Simulation summary

At the DFT (PBE) level, Al₄CoCu₂Ir (Cmm2) shows a volume per atom of 13.1 Å³ per atom.